First-principles data

formula; space group; functional; volume [Å³ per atom]
hexagonal tin carbide; No. 194; WC; 16